Calculated properties

As1 Ca1 in P$\bar{6}$2m, +0.5% [0001] uniaxial strain | vdW-DF-C09 | computed bandgap: 0.0 eV
Al1 Mn2 in I4/mmm, (110)-plane biaxial strain: -0.5% | PBEsol | computed bandgap: 0.0 eV
Ag2 Ba1 Ge1 S3 Se1 in P2$_1$ | HSE06 | computed bandgap: 1.6 eV
TaRuCu3Pt in R3m | HISS | computed bandgap: 0.0 eV
Se4 Sn1 Te1 in C2/m | HSE06+D3(BJ) | computed bandgap: 0.5 eV
ordered Cd$_{0.125}$Hg$_{0.375}$Zn$_{0.5}$Se in P3m1, (10$\bar{1}$0)-plane biaxial strain: +1.6%, cell clamped out of plane | HSE06 | computed bandgap: 0.6 eV
CaF2 in Fm-3m, +1% uniaxial strain along [111] | PBEsol | computed bandgap: 7.2 eV [measured: unstrained CaF2 (Fm-3m): band gap 12.2 eV]
Br6 Hf1 Sn1 in C2/m | DSH | computed bandgap: 3.7 eV
As1 W1 in I4$_1$md, constrained to the TaAs lattice | HSE06 | computed bandgap: 0.0 eV
ordered Mo$_{1.5}$W$_{1.5}$Si in R32, (0001)-plane biaxial strain: +2% | r²SCAN | computed bandgap: 0.0 eV
Pt2 S1 Se4 Ta1 Te1 in Cm | PBEsol | computed bandgap: 0.0 eV
C$_{13}$H$_{10}$N$_4$O$_5$ in C2 | rev-vdW-DF2 | computed bandgap: 1.9 eV
ordered Cd$_{0.5}$Zn$_{0.5}$O in P3m1 | revTPSS | computed bandgap: 0.0 eV
W2HfVN4 in R3m | r²SCAN | computed bandgap: 0.0 eV
Pd1 Pt3 Te8 in R$\bar{3}$m | HSE06+D3(BJ) | computed bandgap: 0.0 eV
Ba1 Ge3 O4 in P$\bar{6}$2c, (10$\bar{1}$0)-plane biaxial strain: +2.4% | GW (G0W0@HSE06) | computed bandgap: 3.8 eV
ordered Ca$_2$Mg$_{0.5}$Cd$_{0.5}$PAs in Cm, (001)-plane biaxial strain: +0.5% | SCAN | computed bandgap: 1.7 eV
Al5 Cr2 V2 in Immm, (001)-plane biaxial strain: -1% | LDA | computed bandgap: 0.0 eV
C28 F14 O6 in P2$_1$/c | HSEsol | computed bandgap: 1.6 eV
Zr5N4 in R-3m | PBEsol | computed bandgap: 0.0 eV
C4 S6 in P2$_1$/c, (010)-plane biaxial strain: -3%, cell clamped out of plane | HSE06+D3 | computed bandgap: 2.4 eV
In2Ga4SeS5 in Cm | r²SCAN+D3(BJ) | computed bandgap: 1.5 eV
Pd1 Si4 in Ccce | LDA | computed bandgap: 0.0 eV
ordered Sr$_{0.8}$Ba$_{0.2}$S in I4/m | TPSS | computed bandgap: 2.5 eV
ordered Rb$_2$Zn$_{0.5}$Cd$_{0.5}$Ge$_{0.5}$Sn$_{0.5}$ in Cm, Cm-ordered, unlike-pair fraction 100% | B1WC | computed bandgap: 1.0 eV
Pd1 Sn1 V6 in P3 | r²SCAN | computed bandgap: 0.0 eV
O8 Sr3 Ta2 in R$\bar{3}$m, uniaxial [1$\bar{1}$00] strain of +2%, laterally clamped | PBEsol | computed bandgap: 4.0 eV
CsScMnI6 in P312, -3% biaxial strain in the (0001) plane | HSE06 | computed bandgap: 3.1 eV
ordered In$_{0.25}$Al$_{0.75}$P$_{0.5}$Sb$_{0.25}$As$_{0.25}$ in Cm, (100)-plane biaxial strain: +1% | optPBE-vdW | computed bandgap: 0.8 eV
Fe1 In1 Ru1 Ta1 in F$\bar{4}$3m | HSE06 | computed bandgap: 1.2 eV
SrSnZr2O6 in R3 | DD-r²SCANH | computed bandgap: 4.8 eV
Ga1 In1 Se3 in P6$_3$/mmc | LDA | computed bandgap: 0.0 eV